Calculated properties

Task: estimate the harmonic transition-state theory on optB88-vdW//rev-vdW-DF2 result for adsorbed AlHCl2 → adsorbed AlHCl + adsorbed Cl on η2-CuAl(001) with Al/Cu termination, lattice axes labelled so that b < c < a (remark: the same calculation in rev-vdW-DF2 missed its lab check on barriers).
Answer: log10(k_1/s⁻¹), forward step, T = 200 °C 9.3, log10(k_1/s⁻¹), forward step, T = 300 °C 10.0, log10(k_1/s⁻¹), forward step, T = 400 °C 10.5, log10 k_b (s⁻¹ per site, unit coverages) at 300 °C 9.5 and base-10 logarithm of the reactive sticking coefficient at 300 °C 0.0

Q: What does rev-vdW-DF2 give for CF3C(O)CC(CF)O* → CC(O)CC(CF3)O* + F* on Al/Cu-terminated θ-CuAl2(101) (remark: not checked against measurements)?
A: The surface reaction energy ΔE, each adsorbate in its own cell is -2.18 eV.

Q: What does RPBE at r2SCAN's lattice give for a boron–carbon defect pair (B_{Si}–C_{Si}) in 4H-SiC (4H polytype, charge 0, C1 symmetry, local vibrational mode: the 2nd highest of 5 found about its light atoms, mostly of atoms other than the defect's C and B, in a phonon gap) (remark: its lab check passed, but had no case like this; further local modes may be missing)?
A: The harm. freq. is 704 cm⁻¹.

Q: What does r2SCAN+rVV10 give for a parallel bilayer of CdI2-type ZnBr2 on PtSe2 in AbC CaB stacking (sites labeled bottom to top, uppercase for anions and lowercase for cations, strained to the same lattice parameter) (remark: not checked against measurements)?
A: The E_rel (reference: AbC AbC stacking) is 61.91 meV per unit cell, the interlayer distance between facing atomic planes is 3.866 angstrom and the potential step (top vacuum minus bottom vacuum) is 82.1 mV.

Task: estimate the HSE06 ΔSCF on r2SCAN+rVV10 geometries result for a surface O atom (bonded to 2 H and Hf; donating an H bond to O; 0.2 Å below the adsorbate-free surface's top heavy atom) beside intact adsorbed RuO4 on hydroxylated monoclinic HfO2(-111), with 2.3 terminal OH, 2.3 bridging OH and 2.3 H2O per nm² (coverage 0.76 per nm²) (remark: its lab check passed, but had no case like this; a bond of the surface opens).
Answer: O 1s binding energy (referenced to the vacuum level of the adsorbate-free surface, calibrated to one measured line) 538.35 eV and O 1s relative binding energy (substrate line set to zero) 3.63 eV

Task: estimate the HSE06 on r2SCAN geometries result for an O atom (bonded to 1 Ga and 2 Zn at 1.78 to 1.92 Å) in amorphous Ga-Zn oxide (Ga:Zn = 1:1) (defect-free, quenched sample 4) (remark: such values missed their lab check; a learned potential made the glass; the sign means little, as η is near 1).
Answer: oxygen-17 quadrupolar coupling C_Q 3.99 MHz

Q: What does CCSD(T)//ωB97X-D3(BJ) give for the gas-phase dissociative ionization e⁻ + (SiCl3)2O → SiCl3OSiCl2⁺ (rearranged) + Cl + 2 e⁻ (parent molecule: hexachlorodisiloxane) (remark: not checked against measurements)?
A: The 0 K thermochemical threshold energy is 11.97 eV.

Task: estimate the r2SCAN on HSE06 geometries result for Al on Si's site next to interstitial H in HfSiO4 in I41/amd (charge +1, spin 1/2, about C1 symmetry, nucleus: O with 1 Al at 1.81 Å and 2 Hf at 2.20 to 2.33 Å, with the most spin) (remark: in a test radical the isotropic part was over 25% off the all-electron value).
Answer: isotropic hyperfine parameter a for ¹⁷O -82.0 MHz and electron–nuclear dipolar coupling constant T for ¹⁷O (A∥ = A_iso + 2T) -102 MHz

Task: estimate the RPBE ΔSCF on r2SCAN+rVV10 geometries result for an O atom (bonded to C; O-C 1.16 Å; one of 3 alike) of intact adsorbed Ni(CO)4 on bare NiSi(010), in the setting Pnma, whose b is the shortest axis (coverage 0.89 per nm²) (remark: its lab check passed, but had no case like this; the thin slab distorts; the surface is metastable, as it has a lower form; partly dissociated, with a bond stretched by over 18%; at best metastable, as a reacted form is lower).
Answer: E_B(O 1s) (E_F = 0, calibrated to one experimental line) 531.90 eV

Task: estimate the r2SCAN on HSE06 geometries result for a copper–indium defect pair (Cu_{Zn}–In_{Zn}) in ZnO (charge +1, spin 1/2, about C1 symmetry, nucleus: O with 1 Cu at 1.91 Å and 3 Zn at 1.96 to 1.99 Å, 1.91 Å from the atom with the most spin).
Answer: quadrupolar coupling constant χ of oxygen-17 -1.26 MHz and spin-up minus spin-down electron count in the atom's Voronoi cell 0.072 electrons

Task: estimate the HSE06 on r2SCAN geometries result for a Ga atom (bonded to 4 O; 3.10 Å from the defect) at an O vacancy holding two H (charge +2; as one H on metal and a hydroxyl; the missing O was bonded to 2 Ga and 1 Zn; nearest metals Zn at 1.7 Å, Ga at 1.8 Å, Ga at 3.1 Å, Ga at 3.3 Å and Ga at 3.3 Å) in amorphous Ga-Zn oxide (Ga:Zn = 2:1) (remark: such values missed their lab check; a learned potential made the glass; includes a lasting rearrangement of the glass).
Answer: ⁷¹Ga QCC (C_Q) 19.5 MHz

Task: estimate the r2SCAN+rVV10 result for the reaction H2O → OH* + H* (dissociative adsorption) on TiO2(101) (anatase), bare (1.16 nm² supercell).
Answer: ΔZPE (adsorbed reactants → transition state) -0.13 eV, zero-point energy correction to the transition-state energy relative to the separated reactants -0.03 eV, ZPE correction to E_ads (before reaction) 0.10 eV and ZPE correction to the reaction energy, separated reactants to product 0.04 eV